{"compound": "(100) NbWMo surface", "space_group": "Fmm2, No. 42", "system": "4.8 Å thick film", "method": "LDA", "remark": "doubtful: it includes the strain energy of another functional's geometry", "surface formation energy [J m-2]": 3.77}